| Formula | Symmetry | Functional | Calculated direct gap Eg,dir [eV] |
|---|---|---|---|
| trigonal Ag2 S2 Sr1 | P-3m1 | DFT-LDA | 0.592 |